compound, space group, theory, result
CeY2I6, C2/m, r2SCAN+rVV10, me*[010] 0.44 m0
C28H40Cl4N2Nb, P1, r2SCAN+rVV10, effective mass mn* for electrons 4° away from the a axis 11 m0
AlPSe2S2, P222, r2SCAN+rVV10, electron effective mass along a 1.0 m0; me*[010] 1.2 m0; electron m* (∥ c) 3.9 m0
La8O8Te3Se, P4/mmm, r²SCAN, me* in the ab plane 0.70 m0
CsMgScF6, Imma, r²SCAN, me*[010] 2.7 m0
NaTl3Be2Cl8, P-3m1, r2SCAN+rVV10, me* in the ab plane 0.69 m0; electron m* (∥ c) 0.74 m0
C12H14BrNO2, P21, r2SCAN+rVV10, effective mass mn* for electrons 9° away from the a axis 12 m0
BP2H5, P1, r2SCAN+rVV10, electron effective mass at 11° from [1−1−1] 0.61 m0; electron effective mass at 17° from [111] 1.2 m0; electron effective mass at 19° from the b axis 1.9 m0